[PBEsol on HSE06 geometries] monoclinic ZrO2 in P21/c, No. 14, Zr-site Ge neighboring F in an interstitial position (Ge_{Zr}–F_{i}), charge 0, spin 1/2, about C1 symmetry, nucleus: F with 3 Zr at 2.15 to 2.64 Å and 3 O at 2.40 to 2.46 Å, part of the defect, 2.4 Å from the atom with the most spin (remark: a lower, rearranged state exists; in a test radical the isotropic part was over 25% off the all-electron value): Fermi contact hyperfine constant for ¹⁹F = -5.54 MHz, anisotropic ¹⁹F hyperfine constant b (A∥ = a + 2b) = -3.48 MHz
[r²SCAN+rVV10] hydroxylated (111) surface of bixbyite-type In2O3, bearing 3.4 bridging OH groups per square nanometre, reaction O-ZnMe* + H2O → O-Zn(OH)* + CH4 (co-reactant's ligand exchange; following O-H* + ZnMe2 → O-ZnMe* + CH4; the grafted Zn is bonded to one O and one OH of the surface), 1.78 nm² surface cell: R(H-C) in the transition-state geometry, new bond = 1.34 angstrom, R(Zn-O) in the transition-state geometry, new bond = 2.44 angstrom, transition-state interatomic distance of the O–H bond broken in the reaction = 1.35 angstrom, transition-state interatomic distance of the Zn–C bond broken in the reaction = 2.08 angstrom, νi(TS), lower bound = 1103 cm-1
[HSE06-D3(BJ)//r²SCAN+rVV10] low-temperature quartz SiO2(0001) with 9.7 F per nm², etch step (*O)SiF3 + F(g) → *O• + SiF4(g) (F• breaking the last Si-O back bond, from the Si side; once the site has reacted with 1 HF), 1.44 nm² surface cell (remark: not checked against measurements): reactant adsorption energy before reaction (negative means binding) = -0.01 eV, reaction energy ΔE = E(separated products) − E(separated reactants) = -0.50 eV, reaction energy from the separated reactants to the adsorbed products, before desorption = -0.89 eV, desorption energy (E_des) of the gas-phase product = 0.38 eV
[HSE06 on r²SCAN geometries] a-InZnO (In:Zn = 1:5), In atom (bonded to 5 O; to 6 O without the defect; 2.26 Å from the defect) at an O vacancy (charge +2; the missing O was bonded to 1 In and 3 Zn; nearest metals Zn at 2.2 Å, In at 2.3 Å, Zn at 2.3 Å, Zn at 2.5 Å and Zn at 3.3 Å) (remark: such values missed their lab check, which had only other elements; a learned potential made the glass): ¹¹⁵In quadrupole coupling C_Q (eQV_zz/h) = 317 MHz
[PBEsol on HSE06 geometries] cubic GaAs, Ga on the As site neighboring Ga-site Zn (GaAs–ZnGa), charge 0, spin 1/2, about Cs symmetry, nucleus: Ga with 3 Ga at 2.40 to 2.50 Å, part of the defect and with the most spin (remark: probably depends on the cell's size; the isotropic part lacks core polarization): gallium-69 contact hyperfine constant = -31.5 MHz, b(⁶⁹Ga) (axial hf term, A∥ = a + 2b) = 56.9 MHz
[LAK on r²SCAN geometries] amorphous multicomponent oxide with In, Ga and Zn cations in a mole ratio of 10:1:1, O atom (bonded to 4 In; 3.48 Å from the defect) at an O vacancy holding one H (charge +1; as H on metal; the missing O was bonded to 2 In and 1 Ga; nearest metals In at 1.8 Å, In at 2.2 Å, Ga at 2.8 Å, In at 3.2 Å and In at 3.6 Å) (remark: such values missed their lab check; a learned potential made the glass; the sign means little, as η is near 1): ¹⁷O NMR quadrupolar coupling parameter C_Q = 0.89 MHz
[PW6B95-D3(BJ)//ωB97X-D3(BJ)] product complex of the gas-phase ligand exchange Ir(hfac)(CO)2 + SiH2Cl2 → IrCl(CO)2 + SiH2ClOC(CF3)(CHC(CF3)(O)), singlet; hfac: hexafluoroacetylacetonate (remark: not checked against measurements): ΔH(298 K) relative to separated reactants = 8.4 kJ mol⁻¹
[PBE0-D3(BJ)//ωB97X-D3(BJ)] reaction MoOF4(g) + Si2Cl6(g) → MoO(SiCl3)F3(g) + SiCl3F(g) (remark: not checked against measurements): reaction enthalpy ΔHr (298 K) = -36.1 kJ mol⁻¹